Calculated properties

* Ni3Pd2Ga10 in R-3m: DFT-r2SCAN magnetic moment per atom 0.00 μB/atom
* La2SnO in I-42d: DFT-r2SCAN magnetic moment per atom 0.00 μB/atom
* In15GeIrSi7O40 in P1: r2SCANh magnetic moment per atom 0.00 μB/atom
* Hf2Zr5N8 in R-3m: DFT-r2SCAN magnetic moment per atom 0.00 μB/atom
* ScS2 in P-1: DFT-r2SCAN magnetic moment per atom 0.00 μB/atom
* BaAg2SiS4 in I-42m: DFT-r2SCAN magnetic moment per atom 0.00 μB/atom
* TiTaFeCoAs2 in Pmm2: DFT-r2SCAN magnetic moment per atom 0.00 μB/atom
* HgCd3In8Se16 in P-4: r2SCAN+rVV10 magnetic moment per atom 0.00 μB/atom
* Ti3NbC4 in Pm-3m: DFT-r2SCAN magnetic moment per atom 0.00 μB/atom
* Sc6Nb2C7H in Fm-3m: DFT-r2SCAN magnetic moment per atom 0.00 μB/atom
* AlHSiO4 in P2/m: DFT-r2SCAN magnetic moment per atom 0.00 μB/atom
* BaNiC2 in P4/nmm: DFT-r2SCAN magnetic moment per atom 0.00 μB/atom